Pd6SnBi2 [Cm]; PBEsol+DMFT; largest persistent d-electron local moment in the paramagnet 0.013 Bohr magnetons; maximum short-time (τ = 0) d-shell moment 0.692 Bohr magnetons
Cr2Rh3Pt4 [C2/m], (001) surface, 7.6 Å film; PBEsol+DMFT (remark: not the ground state); largest persistent d-electron local moment in the paramagnet 3.397 Bohr magnetons; maximum short-time (τ = 0) d-shell moment 3.692 Bohr magnetons
Fe4Pt2Pd2Ni(100) [C2/m], 5.4 Å thick layer; PBEsol+DMFT; largest persistent d-electron local moment in the paramagnet 2.913 Bohr magnetons; maximum short-time (τ = 0) d-shell moment 3.025 Bohr magnetons
NaFe2BiO6 [R3]; PBEsol+DMFT; largest persistent d-electron local moment in the paramagnet 4.360 Bohr magnetons; maximum short-time (τ = 0) d-shell moment 4.432 Bohr magnetons
FePtCu [Imm2], neutral Cu vacancy defect, periodic cell with 27 atoms; PBEsol+DMFT; largest persistent d-electron local moment in the paramagnet 2.751 Bohr magnetons; maximum short-time (τ = 0) d-shell moment 2.916 Bohr magnetons
Fe3GaAl(10-11) [R-3m], 8.3 Å thick layer; PBEsol+DMFT; largest persistent d-electron local moment in the paramagnet 1.944 Bohr magnetons; maximum short-time (τ = 0) d-shell moment 2.385 Bohr magnetons
C38-type manganese aluminum germanide; PBEsol+DMFT; largest persistent d-electron local moment in the paramagnet 2.113 Bohr magnetons; maximum short-time (τ = 0) d-shell moment 2.688 Bohr magnetons
Fe3C [P6322]; PBEsol+DMFT; largest persistent d-electron local moment in the paramagnet 1.342 Bohr magnetons; maximum short-time (τ = 0) d-shell moment 2.155 Bohr magnetons
B8 aluminum arsenide, substitutional Nb on the Al site, substituted fraction x = 1/36; PBEsol+DMFT; largest persistent d-electron local moment in the paramagnet 0.359 Bohr magnetons; maximum short-time (τ = 0) d-shell moment 1.752 Bohr magnetons
V2W3C2N3 [P3m1]; PBEsol+DMFT; largest persistent d-electron local moment in the paramagnet 0.084 Bohr magnetons; maximum short-time (τ = 0) d-shell moment 1.711 Bohr magnetons
orthorhombic iron disilicide; PBEsol+DMFT; largest persistent d-electron local moment in the paramagnet 0.014 Bohr magnetons; maximum short-time (τ = 0) d-shell moment 1.556 Bohr magnetons
wurtzite-derived Zn2PN3, substitutional Ni on the P site, with 12.5% nickel; PBEsol+DMFT; largest persistent d-electron local moment in the paramagnet 0.562 Bohr magnetons; maximum short-time (τ = 0) d-shell moment 1.282 Bohr magnetons
TiVAl2 [P4/mmm]; PBEsol+DMFT; largest persistent d-electron local moment in the paramagnet 0.275 Bohr magnetons; maximum short-time (τ = 0) d-shell moment 1.885 Bohr magnetons; effective mass enhancement 1.321
Ni3GeTe2 [P63/mmc]; PBEsol+DMFT; largest persistent d-electron local moment in the paramagnet 0.074 Bohr magnetons; maximum short-time (τ = 0) d-shell moment 0.991 Bohr magnetons; effective mass enhancement 1.255
BaCaMn2O5 [P4/mmm], substitutional Bi on the Ca site, substituted fraction x = 1/4; PBEsol+DMFT (remark: not the ground state); largest persistent d-electron local moment in the paramagnet 3.959 Bohr magnetons; maximum short-time (τ = 0) d-shell moment 4.056 Bohr magnetons
Mn2FeNi [I-4m2]; PBEsol+DMFT; largest persistent d-electron local moment in the paramagnet 1.595 Bohr magnetons; maximum short-time (τ = 0) d-shell moment 2.541 Bohr magnetons; effective mass enhancement 2.767
Rb2VAs2 [Ibam], Nb substituting for V, 1 in 6; PBEsol+DMFT; largest persistent d-electron local moment in the paramagnet 1.802 Bohr magnetons; maximum short-time (τ = 0) d-shell moment 2.389 Bohr magnetons
MoCo5 [P-62m], substitutional Pt on the Co site (next to 9 Co and 3 Mo), substituted fraction x = 1/30; PBEsol+DMFT; largest persistent d-electron local moment in the paramagnet 0.465 Bohr magnetons; maximum short-time (τ = 0) d-shell moment 1.781 Bohr magnetons
CrIn2SbO8 [Cmmm]; PBEsol+DMFT; largest persistent d-electron local moment in the paramagnet 1.124 Bohr magnetons; maximum short-time (τ = 0) d-shell moment 1.864 Bohr magnetons
Sr2FeAs2O6 [C2/m], neutral O interstitial, periodic cell with 33 atoms; PBEsol+DMFT; largest persistent d-electron local moment in the paramagnet 3.867 Bohr magnetons; maximum short-time (τ = 0) d-shell moment 3.887 Bohr magnetons
CrMnAl(100) [I4mm], 7.1 Å thick layer; PBEsol+DMFT; largest persistent d-electron local moment in the paramagnet 3.715 Bohr magnetons; maximum short-time (τ = 0) d-shell moment 3.929 Bohr magnetons
LaZrNi8B2 [P6/mmm]; PBEsol+DMFT; largest persistent d-electron local moment in the paramagnet 0.113 Bohr magnetons; maximum short-time (τ = 0) d-shell moment 1.043 Bohr magnetons
Ca2Nb3O8 [C2/m], substitutional Ta on the Nb site (site 2 of 2), substituted fraction x = 1/6; PBEsol+DMFT; largest persistent d-electron local moment in the paramagnet 0.341 Bohr magnetons; maximum short-time (τ = 0) d-shell moment 1.488 Bohr magnetons
iron trigallide [P42/mnm]; PBEsol+DMFT; largest persistent d-electron local moment in the paramagnet 0.027 Bohr magnetons; maximum short-time (τ = 0) d-shell moment 1.639 Bohr magnetons